Ag2WS4 [I-42m, No. 121] by r2SCAN+rVV10 => lattice constant a 5.911 Å, c-axis lattice parameter 9.599 Å, density ρ 5.227 g/cm³, mean nearest-neighbour distance 2.318 Å